* bilayer of GaSe-type Ga2SeTe (Se-Ga-Ga-Te from the bottom) on SnSe2 in AbC CbbC stacking, sites lettered from the bottom, anions in capitals, strained to a common lattice: LDA (remark: not checked against measurements; rough, as the gap is nearly or fully closed) energy relative to AbC AccA stacking 76.96 meV per unit cell, interlayer spacing between the facing atomic planes 3.743 Å, electrostatic potential step (vacuum above minus below) 552.5 mV